With r2SCAN, we obtain for TaCsN₂ (I4̄2d, No. 122) a conduction-band effective mass of 0.52 mₑ.
Calculations on SrCuScSe3 (Cmcm) with r2SCAN yield a conduction-band effective mass of 0.78 mₑ.